Simulation summary

1. melt-quenched amorphous Al₂₈.₅₇Mg₁₄.₂₉O₅₇.₁₄, nitrogen interstitial, average over sites: r²SCAN (remark: the same calculation in HSE06 failed its lab check; a learned potential made the glass) ε(+/0) − Ev 1.36 eV, ε(0/-) − Ev 1.59 eV, ε(-/2-) − Ev 2.34 eV, ε(2-/3-) − Ev 2.35 eV, ε(+/-) − Ev 1.48 eV, ε(0/2-) − Ev 1.97 eV
2. amorphous InGaZnO4, As on In's site, mean over sites: r²SCAN (remark: the same calculation in HSE06 failed its lab check; a learned potential made the glass) ε(2+/+) − Ev 1.52 eV, ε(+/0) − Ev 0.56 eV, ε(2+/0) − Ev 1.04 eV